Calculated properties

LiH5C3O4 (P2_1/c, No. 14) / rev-vdW-DF2 / magnetic moment: 0.00 μB per atom